Calculated properties

Li2RbCsBrCl3 in Cm, #8 by r²SCAN → formation enthalpy -2.11 eV atom⁻¹
Al3CuCo2 in Cmmm, #65 by HSE06 → formation enthalpy -0.31 eV atom⁻¹
CaNbVO6 in Cm by r²SCAN → formation enthalpy -2.99 eV atom⁻¹
Co3FeB2 in Fmm2, #42 by r²SCAN → formation enthalpy -0.23 eV atom⁻¹
GaNiHf in I4mm, #107 by PBEsol → formation enthalpy -0.45 eV atom⁻¹
LaCaS2 in P4/mmm, #123 by LAK → formation enthalpy -2.38 eV atom⁻¹
ZrNi2P2 in I4/mmm by PET-OMat-S (machine-learned potential) → formation enthalpy -0.88 eV atom⁻¹
Sr4In6O12Te in I-43m by PBEsol → formation enthalpy -1.82 eV atom⁻¹
InAl2GaO6 in Cm by HSE06 → formation enthalpy -2.41 eV atom⁻¹
Mo2TiCN2 in P3m1, #156 by PET-OMat-S (machine-learned potential) → formation enthalpy -0.65 eV atom⁻¹
CaNbNO2 in P4mm by SCAN+rVV10 → formation enthalpy -2.59 eV atom⁻¹
LaSbO4 in C2/c, #15 by r²SCAN (remark: doubtful: it includes the strain energy of another functional's geometry) → formation enthalpy -2.52 eV atom⁻¹
GaZnIrSr in R3m, #160 by r²SCAN → formation enthalpy -0.44 eV atom⁻¹
Cd3SnSTe3 in Pm, #6 by r²SCAN → formation enthalpy -0.41 eV atom⁻¹
CaLiLuIn in F-43m by r²SCAN → formation enthalpy -0.31 eV atom⁻¹
Be3ZnSe4 in P-43m by PBEsol → formation enthalpy -0.75 eV atom⁻¹